At the HISS level, Sb on Si's site with added H near the interface of nitrided SiO2 on the polar faces of 4H-SiC (3.1 Å into the 4H-SiC from interface 1, the Si face, (0001), of 4H-SiC against nitrided SiO2) (remark: one site in one model; a metastable level in HSE06; its depth differs with its charge; the same calculation in HSE06 missed its lab check) shows a transition level above valence band of 4H-SiC (+2/+1) of 1.45 eV and a transition level above valence band of 4H-SiC (+1/0) of 1.54 eV.